With r²SCAN+rVV10//rev-vdW-DF2, we obtain for the formation of adsorbed cyclopentadiene and H* from cyclo[CH2CH2CHCHCH]* on Rh(111) (remark: the same calculation in rev-vdW-DF2 missed its lab check; the saddle is mainly another motion than the bond's breaking; the slab's lower magnetic state isn't used) an activation barrier from the adsorbed reactant of 0.38 eV.
Calculations on NH3(a) → NH2(a) + H(a) on the Ir(111) surface with a preadsorbed fluorine density of 13.6 atoms/nm² (surface cell area 1.03 nm²) with r²SCAN+rVV10//rev-vdW-DF2 (remark: the same calculation in rev-vdW-DF2 missed its lab check on clean surfaces' barriers) yield an activation barrier from the adsorbed reactant of 2.42 eV, a reverse activation barrier from the separately adsorbed products of 0.96 eV and an energy of the transition state less that on the clean surface, both relative to the gas of -0.93 eV.
With r²SCAN+rVV10//rev-vdW-DF2, we obtain for the reaction Ta((CH3)3CN)(N(CH3)2)3* → Ta((CH3)3CN)(N(CH3)2)2* + N(CH3)2* on N-terminated ε-TaN(10-11) (remark: the same calculation in rev-vdW-DF2 missed its lab check) an activation barrier from the adsorbed reactant of 0.08 eV and an energy of the transition state relative to the gas-phase reactant of -4.51 eV.
Calculations on the reaction Mo(PhMe)2* → Mo(PhMe)* + PhMe* on Mo(110) with r²SCAN+rVV10//rev-vdW-DF2 (remark: the same calculation in rev-vdW-DF2 missed its lab check; the path may rise further; only an estimate, as no saddle converged) yield an activation barrier from the adsorbed reactant of 1.13 eV and an energy of the transition state relative to the gas-phase reactant of -1.21 eV.
With r²SCAN+rVV10//rev-vdW-DF2, we obtain for dissociation of adsorbed Al(N(CH3)2) into adsorbed Al and adsorbed N(CH3)2 on Al/Sc-terminated Al3Sc(111) (remark: the same calculation in rev-vdW-DF2 missed its lab check) an activation barrier from the adsorbed reactant of 0.71 eV.
With optB88-vdW//rev-vdW-DF2, we obtain for OSiO* → SiO* + O* on the Si-terminated Mo3Si(110) surface (remark: the same calculation in rev-vdW-DF2 missed its lab check) an activation barrier from the adsorbed reactant of 1.03 eV.
With rev-vdW-DF2, we obtain for Al–H bond scission of AlH* to Al* + H* over Ru(0001) (remark: this method missed its lab check) an activation barrier from the adsorbed reactant of 0.03 eV.
With rev-vdW-DF2, we obtain for the reaction Al(Me-amd)(CH3)2* → Al(CH3)2* + Me-amd* on Cu(111) (Me-amd: N,N'-dimethylacetamidinate) (remark: this method missed its lab check; the top lies below the separated reactants or products) an activation barrier from the adsorbed reactant of 0.52 eV and an energy of the transition state relative to the gas-phase reactant of -0.43 eV.
With rev-vdW-DF2, we obtain for H scission step SiH3OC(CH3)(CHC(CH3)(O))* → SiH2OC(CH3)(CHC(CH3)(O))* + H* on the Co/Si termination of CoSi2(110) (remark: this method missed its lab check; a lower, chelated state may have been missed; it probably has a faster way to split) an activation barrier from the adsorbed reactant of 0.28 eV.
Calculations on the reaction MoO2(NH3)Br2* → MoO2(NH3)Br* + Br* on Mo/N-terminated β-Mo2N(001) with optB88-vdW//rev-vdW-DF2 (remark: the same calculation in rev-vdW-DF2 missed its lab check; further bonds break past the saddle) yield an activation barrier from the adsorbed reactant of 0.48 eV.
Calculations on the formation of CHCHCHC* and adsorbed atomic carbon from CCHCHCHC* on Ru/Si-terminated RuSi(110) (structure type CsCl) with RPBE//rev-vdW-DF2 yield an activation barrier from the adsorbed reactant of 1.73 eV.
Calculations on the reaction SiCl3CH3* → CH3* + SiCl3* on Si-terminated tetragonal MoSi2(112) with r²SCAN+rVV10//rev-vdW-DF2 (remark: the same calculation in rev-vdW-DF2 missed its lab check; a lower path, on which other bonds change too, may exist) yield an activation barrier from the adsorbed reactant of 1.83 eV and an energy of the transition state relative to the gas-phase reactant of 1.37 eV.
Calculations on the reaction SiH2F* → SiH2* + F* on Si-terminated C49-TiSi2(021) (axes a < c < b) with rev-vdW-DF2 (remark: this method missed its lab check) yield an activation barrier from the adsorbed reactant of 0.74 eV.
Calculations on Al(CH3)2ClF* → Al(CH3)2Cl* + F* on the Al-terminated Al3Ti(110) surface with r²SCAN+rVV10//rev-vdW-DF2 (remark: the same calculation in rev-vdW-DF2 missed its lab check) yield an activation barrier from the adsorbed reactant of 1.19 eV.
Calculations on CH2CH* dissociation into CH2* and CH* on the Co/Si-terminated CoSi(100) surface with RPBE//rev-vdW-DF2 yield an activation barrier from the adsorbed reactant of 1.65 eV.
With r²SCAN+rVV10//rev-vdW-DF2, we obtain for the surface reaction cyclo[CCHCHCHCH]* → cyclo[CCCHCHCH]* + H* over the Al-terminated (110) plane of Al3Ta (remark: the same calculation in rev-vdW-DF2 missed its lab check) an activation barrier from the adsorbed reactant of 1.24 eV.